compound & symmetry & system & method & remark & result \\
\hline
N on O's site in amorphous InGaZnO4 & - & at an O site originally bonded to Ga at 1.83 Å, Zn at 1.93 Å, Zn at 1.96 Å & r²SCAN & a learned potential made the glass; not checked against measurements, and a related check on crystals missed; a single hole may be bound too weakly; one site in one model & transition level below conduction band (0/-1) 0.39 eV; transition level above valence band (0/-1) 1.04 eV \\
cyclo[CCHCH2CH(O)CHCH] adsorbed on Ru(10-15) & - & - & rev-vdW-DF2 & - & net Bader charge on the adsorbate -1.11 e; work function change on adsorption (one adsorbate per 1.35 nm²) -0.52 eV; highest harmonic wavenumber of the adsorbate 2973 cm-1 \\
alpha-quartz silica & - & (Ge$_{Si}$ + Na$_{i}$) complex, defect charge of +1 & r²SCAN & such values missed their lab check & initial-state Si 2p binding-energy shift from the perfect crystal (one atom 4.0 Å from the defect's centre) 0.96 eV \\
amorphous-phase HfO$_{2}$ & - & reaction Hf-O + HBr → Hf-Br + H-O of one molecule with one Hf-O bond, one scissile bond of 1.92 Å selected for a low-lying transition state, with 7 O around the target Hf and 2 Hf around the leaving O, whose other bond is at 113° to it & PBE0-D3(BJ) on r2SCAN+rVV10 geometries & a learned potential made the glass & calculated gap of the cell at Γ (before the molecule comes) 6.44 eV \\
clean (110) facet of Mo & - & reaction Et2S2 → C2H5S* + C2H5S* (Et2S2 = diethyl disulfide), lateral cell area 1.12 nm², under 10 Pa of gas & transition-state theory on r2SCAN+rVV10 & this method missed its lab check on sticking probabilities; an upper limit; no saddle was found & log10 of the reaction probability per collision (250 °C) 0.0 \\
Si(110), with one H on each top Si atom & - & surface Si atom (bonded to 3 Si, and to O of the adsorbate; 0.1 Å above the adsorbate-free surface's top heavy atom) beside reacted acetylacetone (enol) (turned into C5H9O2 (with H from the slab, on Si)), coverage 0.80 per nm² & HSE06 ΔSCF on r2SCAN+rVV10 geometries & other products may be lower & core-level Si 2p3/2 binding energy (from the vacuum level of the adsorbate-free surface, calibrated to one measured line) 104.82 eV; core-level Si 2p3/2 binding-energy shift (relative to the substrate's own line) 0.86 eV \\
hexagonal GaN (gallium nitride) & P6$_{3}$mc & Ga-site Ni at a c-type TSD, [0001] Burgers vector, [0001] line, energetically preferred core among those found, defect–defect distance along the line 10.4 Å & r²SCAN & this method missed its lab check in Si & binding energy to the dislocation (positive if they attract, Fermi level 1.02 eV above the valence band) 2.77 eV; binding energy to the dislocation (positive if they attract, Fermi level 2.25 eV above the valence band) 2.01 eV \\